Calculated properties

Formula & Space group & Theory & net spin moment [μB/atom] \\
\hline
NaCa$_2$ & I4/mmm & GGA-PBEsol & 0.00 \\
NaSi$_2$P$_3$ & Cmc2$_1$ & r²SCAN+rVV10 & 0.00 \\